Calculated properties

At the transition-state theory on optB88-vdW//r2SCAN+rVV10 level, MoCl5 adsorbed on a full inhibitor layer of aniline (bound by aniline → C6H6N* + ½ H2; 1.9 per nm²) on bare Ru(0001) (1.57 nm² cell, gas at 10 Pa) (remark: not checked against measurements; the inhibitors move aside, over an unknown barrier; with estimated vibrations) shows a log10(θ) at adsorption-desorption equilibrium for the intact molecule, 400 °C, reactions ignored of 0.0.
At the transition-state theory on HSE06-D3(BJ)//r2SCAN+rVV10 level, WF6 adsorbed on a full inhibitor layer of (dimethylamino)trimethylsilane (bound by SiMe3(NMe2) + H* → SiC3H9* + C2H7N; 2.8 per nm²) on amorphous SiO₂ surface with an OH density of 4.1 nm⁻² (cell footprint 1.45 nm², gas pressure set to 10 Pa) (remark: not checked against measurements; one patch of a glass that a learned potential made; the slab has a lower form; with estimated vibrations) shows a log10(θ) at adsorption-desorption equilibrium for the intact molecule, 400 °C, reactions ignored of -9.6.
According to transition-state theory on ωB97M-V//r2SCAN+rVV10, tetrakis(tert-butoxo)hafnium adsorbed on amorphous HfO2 with 6.7 OH per nm² (2.39 nm² cell, gas at 10 Pa) (remark: not checked against measurements; one patch of a glass that a learned potential made) has a log10(θ) at adsorption-desorption equilibrium for the intact molecule, 250 °C, reactions ignored of 0.0.
According to transition-state theory on r2SCAN+rVV10, HfCl4 adsorbed on a full inhibitor layer of ethanol (bound by EtOH → C2H5O* + ½ H2; 4.2 per nm²), less one molecule per cell, on bare Pt(111) slab (cell footprint 1.67 nm², gas pressure set to 10 Pa) (remark: not checked against measurements; with estimated vibrations) has a log10(θ) at adsorption-desorption equilibrium for the intact molecule, 250 °C, reactions ignored of 0.0.
According to transition-state theory on rev-vdW-DF2//r2SCAN+rVV10, tetrakis(dimethylamido)hafnium adsorbed on a full inhibitor layer of (dimethylamino)trimethylsilane (bound by SiMe3(NMe2) → SiC5H14N* + ½ H2; 2.0 per nm²) on bare Co(0001) slab (cell footprint 1.47 nm², gas pressure set to 10 Pa) (remark: not checked against measurements; with estimated vibrations) has a log10(θ) at adsorption-desorption equilibrium for the intact molecule, 250 °C, reactions ignored of -9.1.
According to transition-state theory on rev-vdW-DF2//r2SCAN+rVV10, dicarbonyl(methylcyclopentadienyl)(nitrosyl)molybdenum adsorbed on a full inhibitor layer of (dimethylamino)trimethylsilane (bound by SiMe3(NMe2) → SiC5H14N* + ½ H2; 2.0 per nm²), less one molecule per cell, on bare W(110) slab (cell footprint 1.48 nm², gas pressure set to 10 Pa) (remark: not checked against measurements; with estimated vibrations) has a log10(θ) at adsorption-desorption equilibrium for the intact molecule, 250 °C, reactions ignored of 0.0.
According to transition-state theory on rev-vdW-DF2//r2SCAN+rVV10, diethylzinc adsorbed on amorphous Al₂O₃ surface with an OH density of 7.2 nm⁻² (cell footprint 1.11 nm², gas pressure set to 10 Pa) (remark: not checked against measurements; one patch of a glass that a learned potential made; the slab has a lower form) has a log10(θ) at adsorption-desorption equilibrium for the intact molecule, 250 °C, reactions ignored of -5.7.
At the transition-state theory on r2SCAN+rVV10 level, ethanol adsorbed on bare Mo(110) slab (cell footprint 1.12 nm², gas pressure set to 10 Pa) shows a log10(θ) at adsorption-desorption equilibrium for the intact molecule, 250 °C, reactions ignored of -2.6.
According to transition-state theory on optB88-vdW//r2SCAN+rVV10, tetrakis(dimethylamido)hafnium adsorbed on a full inhibitor layer of pyridine (bound by pyridine → C5H4N* + ½ H2; 4.7 per nm²) on bare Cu(111) slab (cell footprint 1.48 nm², gas pressure set to 10 Pa) (remark: not checked against measurements; with estimated vibrations) has a log10(θ) at adsorption-desorption equilibrium for the intact molecule, 250 °C, reactions ignored of -8.2.
At the transition-state theory on ωB97M-V//r2SCAN+rVV10 level, dicarbonyl(methylcyclopentadienyl)(nitrosyl)molybdenum adsorbed on a full inhibitor layer of acetic acid (bound by AcOH + NH2* → C2H3O2* + NH3; 4.3 per nm²), less one molecule per cell, on amorphous Si3N4 with 4.3 NH2 and 4.3 NH per nm² (1.16 nm² cell, gas at 10 Pa) (remark: not checked against measurements; one patch of a glass that a learned potential made; the slab has a lower form; with estimated vibrations) shows a log10(θ) at adsorption-desorption equilibrium for the intact molecule, 250 °C, reactions ignored of -5.5.
At the transition-state theory on HSE06-D3(BJ)//r2SCAN+rVV10 level, tetrakis(dimethylamido)hafnium adsorbed on a full inhibitor layer of aniline (bound by aniline + OH* → C6H6N* + H2O; 2.3 per nm²) on hydroxylated ZrO₂(1̄11) in the monoclinic phase, with 4.5 bridging OH/nm² (cell footprint 1.33 nm², gas pressure set to 10 Pa) (remark: not checked against measurements; it binds more strongly between the inhibitors; rates may be too high at low temperature; with estimated vibrations) shows a log10(θ) at adsorption-desorption equilibrium for the intact molecule, 250 °C, reactions ignored of -5.2.
According to transition-state theory on ωB97M-V//r2SCAN+rVV10, MoO2Cl2 adsorbed on a full inhibitor layer of acetic acid (bound by AcOH + OH* → C2H3O2* + H2O; 3.4 per nm²), less one molecule per cell, on OH-terminated a-WO₃ (4.1 OH/nm²) as a model for tungsten native oxide (cell footprint 1.46 nm², gas pressure set to 10 Pa) (remark: not checked against measurements; one patch of a glass that a learned potential made; with estimated vibrations) has a log10(θ) at adsorption-desorption equilibrium for the intact molecule, 400 °C, reactions ignored of -7.3.
According to transition-state theory on rev-vdW-DF2//r2SCAN+rVV10, H2 adsorbed on a full inhibitor layer of acetylacetone (enol) (bound by Hacac + OH* → C5H7O2* + H2O; 2.8 per nm²) on Cu₂O(100) with bridging OH at an areal density of 5.6/nm², standing in for copper's native oxide (cell footprint 1.43 nm², gas pressure set to 10 Pa) (remark: r2SCAN+rVV10 missed its lab check on layers' densities and losses) has a log10(θ) at adsorption-desorption equilibrium for the intact molecule, 250 °C, reactions ignored of -7.4.
According to transition-state theory on ωB97M-V//r2SCAN+rVV10, MoOF4 adsorbed on AlN(0001) with 0.75 ML NH₂ + 0.25 ML NH₃ on the surface Al atoms (cell footprint 1.00 nm², gas pressure set to 10 Pa) (remark: not checked against measurements; includes a surface proton's move; the polar slab has an unscreened field) has a log10(θ) at adsorption-desorption equilibrium for the intact molecule, 250 °C, reactions ignored of -5.9.
According to transition-state theory on r2SCAN+rVV10, MoO2Cl2 adsorbed on a full inhibitor layer of aniline (bound by aniline + OH* → C6H6N* + H2O; 3.9 per nm²) on amorphous Ta₂O₅ surface with an OH density of 4.7 nm⁻² (cell footprint 1.27 nm², gas pressure set to 10 Pa) (remark: not checked against measurements; one patch of a glass that a learned potential made; the slab has a lower form; with estimated vibrations) has a log10(θ) at adsorption-desorption equilibrium for the intact molecule, 400 °C, reactions ignored of -9.3.
At the transition-state theory on r2SCAN+rVV10 level, tetrakis(dimethylamido)hafnium adsorbed on a full inhibitor layer of acetic acid (bound by AcOH + OH* → C2H3O2* + H2O; 4.1 per nm²) on amorphous TiO₂ surface with an OH density of 4.1 nm⁻² (cell footprint 1.46 nm², gas pressure set to 10 Pa) (remark: not checked against measurements; one patch of a glass that a learned potential made; with estimated vibrations) shows a log10(θ) at adsorption-desorption equilibrium for the intact molecule, 250 °C, reactions ignored of -9.7.